DFT results

formula & symmetry & method & remark & result \\
\hline
CoNi3Si8 & Pmmm & DFT-LDA & doubtful & near-Fermi-level density of states (DOS, window half-width ≈ 0.4 eV) 0.198 states/eV per atom \\
WReS4 & P-3m1 & optB86b-vdW & - & heat of formation -0.69 eV atom⁻¹ \\